Mg2Cd4S3Se3 [No. 156]
functional: LDA
average electron effective mass: 0.12 m₀

LuBiO3 [No. 148]
functional: PET-OMat-S (machine-learned potential)
V/N: 15.1 A^3/atom

Zr6ScGa2N3 [No. 12]
functional: r2SCAN
V/N: 16.7 A^3/atom

Ti6Al2P [No. 189]
functional: PBEsol
electrical resistivity at 300 K: 42.6 μΩ cm